Simulation summary

Q: What does LDA give for the (10-10) surface of wurtzite CdTe (P63mc) (7.9 Å film) (remark: doubtful: it includes the strain energy of another functional's geometry)?
A: The γ_surf is 0.29 J/m^2.